HSE06 gives a sodium interstitial defect paired with boron on the silicon site in alpha-quartz silicon(IV) oxide (charge -1, spin 1/2, about C1 symmetry, nucleus: B with 4 O at 1.44 to 1.51 Å, part of the defect, 5.3 Å from the atom with the most spin) (remark: this charge is never the stable one; in a test radical the isotropic part was over 25% off the all-electron value) a ¹¹B Fermi contact term A_iso of 0.05 MHz and a b(¹¹B) (A∥ = a + 2b) of 0.14 MHz.
HSE06 gives substitutional tin paired with substitutional sulfur in diamond-cubic germanium (net spin 0 μB at charge +2 and 1 μB at charge +1) (remark: such values missed their lab check) a PL band width W(0 K) for electron capture by the +2 state of 0.05 eV and an emission FWHM at 0 K for hole capture in charge state +1 of 0.06 eV.
optB86b-vdW gives a bilayer of H-WSeTe (Se-W-Te from the bottom) in AbA CbC stacking (sites lettered from the bottom, anions in capitals) (remark: not checked against measurements) a potential step (top vacuum minus bottom vacuum) of 1220.2 mV, an interlayer shear frequency ω_S in the rigid-layer model of 8.8 cm^-1 and a rigid-layer breathing mode frequency of 21.6 cm^-1.
PBEsol gives V_Al-mediated In_Al diffusion in zinc-blende aluminium arsenide [F-43m] (path: the lowest for long-range travel, charge -3) (remark: a rival form or path lies close; not checked against measurements) a ΔV_m (> 0 if the migration barrier rises under compression) of -1.1 Å3, a lowest slope of migration energy vs. tensile biaxial strain in the (001) plane among hop orientations of -44 meV/%, a dE_m/dε for in-plane biaxial strain, (001) plane (ε > 0 in tension, max. over orientations) of 75 meV/%, a lowest (signed) strain coefficient of the migration energy among orientations, under uniaxial tension along [110] of -23 meV/% and a maximum strain derivative of the migration barrier over orientations, uniaxial stress along [110] (tensile strain positive) of 53 meV/%.
transition-state theory with Eckart tunneling on CCSD(T)//ωB97X-D3(BJ) predicts that the gas-phase proton-transfer reaction Nb(NH2)Cl4 + NH3 → Nb(NH2)2Cl3 + HCl (remark: the same calculation in ωB97M-V missed its lab check on rates; a lower saddle may exist; its basis overbinds saddles with such heavy atoms, so the barrier is probably too low) has a log10 k at 100 °C (high-pressure limit, k in cm³ molecule⁻¹ s⁻¹) of -20.9, a log10 k at 200 °C (high-pressure limit, k in cm³ molecule⁻¹ s⁻¹) of -19.3, a log10 k at 300 °C (high-pressure limit, k in cm³ molecule⁻¹ s⁻¹) of -18.2 and a log10 k at 400 °C (high-pressure limit, k in cm³ molecule⁻¹ s⁻¹) of -17.4.
RPBE on r2SCAN geometries gives sodium diffusing by the vacancy mechanism in vanadium aluminium carbide (V2AlC) [P63/mmc] (on Al's site, paired with a vacancy of Al) (remark: not checked against measurements) a vacancy–solute binding energy, positive for attraction of -0.06 eV.
PBEsol predicts that the band of the bend of OH bonded to three La (the 3rd highest in wavenumber of 3 such; 2 modes per cell) at the reacting site before the step O-HfCl3* + H2O → O-HfCl2(OH)* + HCl (earlier: HfCl4 binds at O-H and loses Cl as HCl) on (0001)-oriented hexagonal La2O3 with a hydroxylated surface (OH coverage: 10.0 nm⁻²) (1.2 nm² cell) (remark: not checked against measurements; one of several forms of this termination; less sure, as it couples to atoms that were held) has an integrated IR absorption intensity per cell, polarised along the surface normal of 4.7 km/mol.
binary-encounter-Bethe (BEB) theory on G0W0 levels//ωB97X-D3(BJ) predicts that gaseous Mo(NtBu)F2 (name: (tert-butylimido)difluoromolybdenum) (remark: not checked against measurements) has a Maxwellian-averaged ionization rate coefficient at an electron temperature of 2 eV of 4e-16 m³/s, a Maxwellian-averaged ionization rate coefficient at an electron temperature of 3 eV of 3.3e-15 m³/s, a Maxwellian-averaged ionization rate coefficient at an electron temperature of 5 eV of 2.3e-14 m³/s and a Maxwellian-averaged ionization rate coefficient at an electron temperature of 10 eV of 1.3e-13 m³/s.
HISS gives an O vacancy near the interface in HfO2/SiO2/Si(001) (0.8 Å into the amorphous SiO2 from interface 3, the second interface of SiO2 with HfO2, at a site bonded to 2 Hf + 1 Si, Fermi level at the VBM of Si, against O2 molecules) (remark: one site in one model; not checked against measurements) a formation energy (q = +1) of 6.14 eV.
harmonic transition-state theory on optB88-vdW//rev-vdW-DF2 predicts that the surface reaction SiClF2_ads → SiClF_ads + F_ads on CoSi2(110), Co/Si termination (remark: the same calculation in rev-vdW-DF2 missed its lab check on barriers) has a log10 k_f(200 °C) in s⁻¹ of 7.7, a log10 k_f(300 °C) in s⁻¹ of 8.6, a log10 k_f(400 °C) in s⁻¹ of 9.3 and a 300 °C reverse rate constant per site at unit coverages, log10(k/s⁻¹) of 11.2.
HSE06 on r2SCAN geometries predicts that a Zn atom (bonded to 4 O at 1.94 to 2.00 Å) in amorphous oxide of In and Zn in the atomic ratio 1:2 (defect-free, quenched sample 7) (remark: such values missed their lab check; a learned potential made the glass; the sign means little, as η is near 1) has a zinc-67 quadrupolar coupling C_Q of -17.5 MHz.
RPBE on rescaled r2SCAN geometries gives a free-standing (010) slab, 1.17 nm thick, of nickel monosilicide (NiSi) [Pnma] (7 atomic layers, with 3.5 Cl atoms/nm² adsorbed in an ordered layer on the top face, 300 K, current along [001]) (remark: not checked against measurements) a ballistic conductance divided by width (G_b/W) of 6.11 G₀/nm, an area-specific ballistic conductance G_bal/A of 0.399 ×10¹⁵ S/m², a ratio of ballistic conductance per cross-sectional area to that of the bulk of 0.814, a conductivity relative to bulk at the same constant relaxation time of 0.513 and a ballistic conductance ratio G/G_clean (same crystallographic direction) of 0.897.